Calculated properties

- B at the Σ5 (001) twist grain boundary in fcc Ir, interstitial, 1.35 solute atoms per nm²: PBEsol+SOC + Landauer transport (remark: the same calculation in r2SCAN missed its lab check on pure metals' clean boundaries; may not be converged) specific resistance added to the clean boundary's 0.016 fΩ m², specific resistance 0.628 fΩ m², mean electron reflection probability 54.7 %, Landauer conductance per area 0.8711 ×10¹⁵ S/m²
- Sc at the Σ3(111)[11̄0] coherent twin boundary in fcc Cu, substituting for Cu, 1.51 solute atoms per nm²: PBEsol + Landauer transport (remark: the same calculation in r2SCAN missed its lab check on pure metals' clean boundaries; the solute hardly binds there; the solute's site lies off the boundary plane; may not be converged) specific resistance added to the clean boundary's 0.124 fΩ m², specific resistance 0.151 fΩ m², mean electron reflection probability 14.4 %, Landauer conductance per area 0.9541 ×10¹⁵ S/m²
- Mg impurity at the bcc W Σ9 (114)[11̄0] symmetric tilt GB, substituting for W, 4.69 solute atoms per nm²: PBEsol+SOC + Landauer transport (remark: the same calculation in r2SCAN missed its lab check on pure metals' clean boundaries; may not be converged) specific resistance added to the clean boundary's 0.2 fΩ m², specific resistance 1.79 fΩ m², mean electron reflection probability 59.1 %, Landauer conductance per area 0.3298 ×10¹⁵ S/m²